Computed values

* beta-trisilicon tetranitride, Taᵢ center, charge +1, spin 1, about S6 symmetry: r2SCAN on HSE06 geometries net spin on all the N atoms 0.38 electrons, net spin on all the Si atoms 0.14 electrons, net spin on all the Ta atoms 1.48 electrons